{"formula": "wurtzite GaN with 8.33% Be and 8.33% Si on the cation sublattice", "case": "fully relaxed, single Ga40Be4Si4N48 SQS", "xc": "r2SCAN+rVV10", "effective coordination number of N": 3.8, "mean bond length of N [Å]": 1.902}
{"formula": "wurtzite AlN with 12.5% Zn and 12.5% Zr on the cation sublattice", "case": "fully relaxed, single Al36Zn6Zr6N48 SQS", "xc": "r2SCAN+rVV10", "effective coordination number of N": 3.8, "mean bond length of N [Å]": 1.924}
{"formula": "zinc blende Al0.67Sc0.33N with B on 2.08% of the cation sites", "case": "stress-free, one quasi-random Al31Sc16BN48 cell", "xc": "r2SCAN+rVV10", "effective coordination number of N": 3.7, "mean bond length of N [Å]": 1.934}
{"formula": "zinc-blende phase of Al0.75Sc0.25N in which beryllium substitution for 18.8% of the cations is compensated by vacancies on 6.25% of the nitrogen sublattice", "case": "fully relaxed, single Al27Sc12Be9N45 SQS", "xc": "r2SCAN+rVV10", "effective coordination number of N": 3.6, "mean bond length of N [Å]": 1.871}